Calculated properties

With GGA-PBEsol, we obtain for fluorine replacing phosphorus in zincblende boron phosphide (off-site F, q = -1, total spin moment 1 μB) (remark: from a small supercell, whose images affect the defect strongly) an interatomic distance between F and the closest of the boron atoms neighboring it or its unrelaxed position of 1.44 angstrom, a k_stretch(F–B) for the B closest to F among those adjacent to it or to its initial site of 15.8 eV/Å², a d(F–B) for the 2nd–3rd closest B neighboring F or its starting site of 2.42 angstrom, a k_stretch(F–B) for the 2nd–3rd nearest B neighbouring F or its starting site of 0.0 eV/Å², an interatomic distance between F and the 4th nearest of the boron atoms neighboring it or its starting position of 2.51 angstrom and a radial force constant for the 4th shortest F–B contact (counting B atoms neighbouring F or its unrelaxed site) of 1.5 eV/Å².